Calculated properties

compound & space group & theory & result \\
\hline
Ge3SeTe2 & I4/mmm & GGA-PBEsol & k (193 nm) 2.093 \\
Na2BeGeAs2 & P3m1 & AK13 & k (193 nm) 2.311; directionally averaged long-wavelength refractive index 2.665; linear birefringence (e-ray index minus o-ray index) -0.821 \\